Calculated properties

RPBE on rescaled r2SCAN geometries run on one additional O atom incorporated in an amorphous W2C matrix, model-averaged, half filling of the ground-state site, ideal triplet O2 gas (remark: not checked against measurements; a most stable site has a host atom moved to another place, and a lower one may have been missed; a learned potential made the glass) finished: gas pressure at 25 °C as log₁₀(p/bar) = -53.7, gas pressure at 100 °C as log₁₀(p/bar) = -40.9, gas pressure at 400 °C as log₁₀(p/bar) = -18.4
r²SCAN run on one additional He atom incorporated in an amorphous MoN matrix, mean over cells, most stable site half filled in equilibrium with ideal He gas (remark: not checked against measurements; a learned potential made the glass) finished: gas pressure at 25 °C as log₁₀(p/bar) = 22.9, gas pressure at 100 °C as log₁₀(p/bar) = 19.5, gas pressure at 400 °C as log₁₀(p/bar) = 13.5
PBEsol on rescaled r2SCAN geometries run on an extra O atom in amorphous Ru46W28N26, mean over cells, most stable site half filled in equilibrium with ideal triplet O2 gas (remark: not checked against measurements; a site's energy may be too low, if the glass itself settled; a most stable site has a host atom moved to another place, and a lower one may have been missed; the glass itself settled at a site, which makes this unsure; a learned potential made the glass) finished: gas pressure at 25 °C as log₁₀(p/bar) = -67.2, gas pressure at 100 °C as log₁₀(p/bar) = -51.8, gas pressure at 400 °C as log₁₀(p/bar) = -24.5
RPBE on rescaled r2SCAN geometries run on one additional N atom incorporated in an amorphous Ta50N32O18 matrix, avg. over cells, lowest-energy site occupancy 1/2, equilibrium with N2 (ideal gas) (remark: not checked against measurements; a site's energy may be too low, if the glass itself settled; a most stable site has a host atom moved to another place, and a lower one may have been missed; a cell of the glass isn't fully settled; a learned potential made the glass) finished: gas pressure at 25 °C as log₁₀(p/bar) = -51.0, gas pressure at 100 °C as log₁₀(p/bar) = -39.0, gas pressure at 400 °C as log₁₀(p/bar) = -17.6
RPBE on rescaled r2SCAN geometries run on one additional O atom incorporated in an amorphous TiSi matrix, model-averaged, half filling of the ground-state site, ideal triplet O2 gas (remark: not checked against measurements; a site's energy may be too low, if the glass itself settled; a most stable site has a host atom moved to another place, and a lower one may have been missed; a learned potential made the glass) finished: gas pressure at 25 °C as log₁₀(p/bar) = -105.2, gas pressure at 100 °C as log₁₀(p/bar) = -82.2, gas pressure at 400 °C as log₁₀(p/bar) = -41.4
r²SCAN run on one additional N atom incorporated in an amorphous Ru70Ta30 matrix, avg. over cells, lowest-energy site occupancy 1/2, equilibrium with N2 (ideal gas) (remark: not checked against measurements; the glass itself settled at a site, which makes this unsure; a most stable site has a host atom moved to another place, and a lower one may have been missed; a learned potential made the glass) finished: gas pressure at 25 °C as log₁₀(p/bar) = -29.8, gas pressure at 100 °C as log₁₀(p/bar) = -22.0, gas pressure at 400 °C as log₁₀(p/bar) = -8.3
PBEsol on rescaled r2SCAN geometries run on one additional Br atom incorporated in an amorphous Ti42Si8N50 matrix, avg. over cells, lowest-energy site occupancy 1/2, equilibrium with Br2 (ideal gas) (remark: not checked against measurements; the glass itself settled at a site, which makes this unsure; a most stable site has a host atom moved to another place, and a lower one may have been missed; a cell of the glass isn't fully settled; a site's energy may be too low, if the glass itself settled; a learned potential made the glass) finished: gas pressure at 25 °C as log₁₀(p/bar) = -39.1, gas pressure at 100 °C as log₁₀(p/bar) = -29.4, gas pressure at 400 °C as log₁₀(p/bar) = -12.2